GGA-PBEsol predicts that intermetallic MnCoNi<sub>3</sub> (#8) has a density of states within about 0.4 eV of the Fermi level of 1.372 states/eV per atom, a spin polarisation near the Fermi level of -13.47 %, a shear modulus (Hill average) of 99.39 GPa, a Young's modulus (Hill average) of 254.1 GPa, a highest zone-centre vibration of the computed cell of 276.6 cm⁻¹ and a largest spin moment on one atom of 2.922 μB.
LAK gives intermetallic SrMgScPt<sub>2</sub> (#22) a density of states within about 0.4 eV of the Fermi level of 0.484 states/eV per atom.
r²SCAN predicts that hafnium tantalum platinum sulfide (HfTa<sub>2</sub>Pt<sub>2</sub>S<sub>10</sub>) (#12) (ε<sub>biax</sub> = -1.5% in the (100) plane) has a density of states within about 0.4 eV of the Fermi level of 0.273 states/eV per atom.
HSE gives cadmium nitride (Cd<sub>3</sub>N<sub>2</sub>) (#12) (same cell size and shape as Ca<sub>3</sub>N<sub>2</sub>) a density of states within about 0.4 eV of the Fermi level of 0.147 states/eV per atom.
r2SCAN+rVV10 predicts that NbMoRuNi (P-1) has a density of states within about 0.4 eV of the Fermi level of 0.748 states/eV per atom.
LDA predicts that intermetallic Sc<sub>6</sub>InAgZn<sub>4</sub> (#139) has a density of states within about 0.4 eV of the Fermi level of 0.891 states/eV per atom.
rev-vdW-DF2 predicts that Ti<sub>3</sub>SiN<sub>2</sub> (#194) (same cell size and shape as Ti<sub>3</sub>GeN<sub>2</sub>) has a density of states within about 0.4 eV of the Fermi level of 0.430 states/eV per atom.
rSCAN gives AgMnCdAlO<sub>4</sub> (#82) a density of states within about 0.4 eV of the Fermi level of 0.285 states/eV per atom, a spin polarisation near the Fermi level of 98.30 % and a largest spin moment on one atom of 4.432 μB.
HISS predicts that CaLa2InO (P4/mmm) has a density of states within about 0.4 eV of the Fermi level of 0.410 states/eV per atom.
GGA-PBEsol gives intermetallic NiCu<sub>4</sub>In (#191) a density of states within about 0.4 eV of the Fermi level of 0.441 states/eV per atom and a highest zone-centre vibration of the computed cell of 253.7 cm⁻¹.
rMS-RPBEl gives HgBiAs (P3m1) a density of states within about 0.4 eV of the Fermi level of 0.282 states/eV per atom.
r²SCAN predicts that BaSrMg<sub>4</sub>In<sub>2</sub>Ga<sub>2</sub> (#38) has a density of states within about 0.4 eV of the Fermi level of 0.487 states/eV per atom, a highest zone-centre vibration of the computed cell of 230.1 cm⁻¹ and an energy of mixing from BaMg2InGa and SrMg2InGa in the I4mm structure of 3.067 meV/atom.
AM05 predicts that intermetallic Ru<sub>3</sub>RhSn<sub>8</sub> (#89) (ε<sub>biax</sub> = -1% in the (100) plane) has a density of states within about 0.4 eV of the Fermi level of 0.571 states/eV per atom.
optB88-vdW gives K<sub>2</sub>AuBr<sub>2</sub>Cl<sub>2</sub> (#65) (remark: doubtful: a missing or small moment may come from starting with too little spin, or none) a density of states within about 0.4 eV of the Fermi level of 0.322 states/eV per atom.
GGA-PBEsol predicts that Cd<sub>6</sub>STe<sub>5</sub> (#164) (remark: doubtful) has a density of states within about 0.4 eV of the Fermi level of 0.377 states/eV per atom.
r²SCAN predicts that rubidium potassium palladium fluoride (Rb<sub>2</sub>KPdF<sub>6</sub>) (#87) has a density of states within about 0.4 eV of the Fermi level of 0.286 states/eV per atom.